We ran r2SCAN+rVV10 on a surface Al atom (bonded to 6 Ru and 3 Al, and to O of the adsorbate; 0.1 Å above the adsorbate-free surface's top heavy atom) beside intact adsorbed COS on RuAl(110) (clean surface) (coverage 1.00 per nm²) (remark: at best metastable, as a reacted form is lower) and found that its shortest Al–Ru bond length is 2.52 angstrom, its longest Al–Ru bond length is 2.73 angstrom, its minimum Al–Al bond length is 2.97 angstrom, its d_max(Al–Al) is 3.00 angstrom and its d(Al–O_ads) is 1.92 angstrom.